With RPBE, we obtain for the (10-11) surface of Ir3Se8 (R-3) an adsorption energy of atomic sulfur at the GGA-RPBE level of 0.10 eV.
Calculations on the (210) surface of HfAs2 (Pnma) with RPBE yield an adsorption energy of atomic sulfur at the GGA-RPBE level of -0.87 eV.
Calculations on the (001) surface of PdAg10Sb (C2/m) with RPBE (remark: relaxed again to a volume 12% larger than its try's) yield an adsorption energy of atomic sulfur at the GGA-RPBE level of 0.41 eV.